Simulation summary

## La2YIrO7 (Ama2)
PBEsol results
net magnetic moment: 0.17 μB/atom